An O atom (bonded to 3 In and 1 Ga; 2.81 Å from the defect) at an O vacancy holding one H (charge +1; as H on metal; the missing O was bonded to 3 In and 1 Ga; nearest metals Ga at 1.9 Å, In at 2.2 Å, In at 2.4 Å, In at 2.6 Å and Ga at 3.6 Å) in non-crystalline InGaZnO4 was studied in HSE06 on r2SCAN geometries (remark: such values missed their lab check; a learned potential made the glass; the sign means little, as η is near 1), where its ¹⁷O quadrupolar coupling constant C_Q equals -2.52 MHz.